Calculated properties

Compound; Symmetry; Method; Result
Sr3As2O2Te4; C2; r2SCAN+rVV10; "min. optical phonon freq. (Γ point) 27 cm-1; highest phonon frequency at Γ with the non-analytical term correction 663 cm-1"
spinel Y2CdSe4; Fd-3m; r2SCAN+rVV10; "min. optical phonon freq. (Γ point) 47 cm-1; highest phonon frequency at Γ with the non-analytical term correction 246 cm-1"
NaCuTe; P4/nmm; r2SCAN+rVV10; "min. optical phonon freq. (Γ point) -26 cm-1; highest phonon frequency at Γ with the non-analytical term correction 188 cm-1"
HgVO3; C2/m; r2SCAN+rVV10; "min. optical phonon freq. (Γ point) 44 cm-1; highest phonon frequency at Γ with the non-analytical term correction 976 cm-1; smallest principal static dielectric constant 11.31"
Sc2(CN2)3; C2/m; r2SCAN+rVV10; "min. optical phonon freq. (Γ point) 134 cm-1; highest phonon frequency at Γ with the non-analytical term correction 2278 cm-1"
AgSnCl3; R3c; r2SCAN+rVV10; "min. optical phonon freq. (Γ point) 36 cm-1; highest phonon frequency at Γ with the non-analytical term correction 247 cm-1; mean polar phonon frequency 89 cm-1"
Na2AlBS4; C2/c; r2SCAN+rVV10; "min. optical phonon freq. (Γ point) 52 cm-1; highest phonon frequency at Γ with the non-analytical term correction 701 cm-1; mean polar phonon frequency 130 cm-1"
K7TaAs4; Pmn21; r2SCAN+rVV10; "min. optical phonon freq. (Γ point) 44 cm-1; highest phonon frequency 253 cm-1"
Hg2SnBr6; C2/m; r2SCAN+rVV10; "min. optical phonon freq. (Γ point) 16 cm-1; highest phonon frequency at Γ with the non-analytical term correction 208 cm-1"
lutetium chloride; Cmcm; r2SCAN+rVV10; "min. optical phonon freq. (Γ point) 63 cm-1; highest phonon frequency at Γ with the non-analytical term correction 291 cm-1"
ZnAl2SiP4; Pc; r2SCAN+rVV10; "min. optical phonon freq. (Γ point) 86 cm-1; highest phonon frequency at Γ with the non-analytical term correction 518 cm-1"
Mg2PbP2; P-3m1; r2SCAN+rVV10; "min. optical phonon freq. (Γ point) 61 cm-1; highest phonon frequency at Γ with the non-analytical term correction 367 cm-1; mean polar phonon frequency 73 cm-1"
Zn2(NH2)F3; P21/m; r2SCAN+rVV10; "min. optical phonon freq. (Γ point) 51 cm-1; highest phonon frequency at Γ with the non-analytical term correction 3536 cm-1; mean polar phonon frequency 115 cm-1"
K2Ga3Se4; P-6m2; r2SCAN+rVV10; "min. optical phonon freq. (Γ point) 30 cm-1; highest phonon frequency at Γ with the non-analytical term correction 290 cm-1"
Zn2PoO3Cl2; Pnma; r2SCAN+rVV10; "min. optical phonon freq. (Γ point) -32 cm-1; highest phonon frequency at Γ with the non-analytical term correction 710 cm-1"
TlLuTe2; R-3m; r2SCAN+rVV10; "min. optical phonon freq. (Γ point) 43 cm-1; highest phonon frequency at Γ with the non-analytical term correction 160 cm-1; mean polar phonon frequency 70 cm-1"